First-principles data

Q: What does r2SCAN+rVV10 give for a Si atom (in Cl2HSi; bonded to H and 2 Cl, and to O of the surface) of reacted SiHCl3 (split into Cl2H2OSi (with OH from the slab, with no bond to the surface) and Cl (on Si)) on Si(100)-(2×1):H,OH with one of each on every dimer and all OH along the same edge of the row (adsorbate coverage of 0.85 per nm²) (remark: other products may be lower)?
A: The length of the Si–H bond is 1.47 Å, the minimum bond distance r_min(Si–Cl) is 2.04 Å, the longest Si–Cl bond is 2.06 Å, the bond length between adsorbate Si and surface O is 1.61 Å and the z − z(top heavy atom of the adsorbate-free surface) is 2.7 Å.